1. loss of CO from Cr(CO)$_{4}$ to give Cr(CO)$_{3}$ in the gas phase: CCSD(T)//ωB97X-D3(BJ) (remark: not checked against measurements; some of this molecule's thresholds have a large triples correction; a ground state's spin is unsure) bond strength (BDE, 0 K) 1.97 eV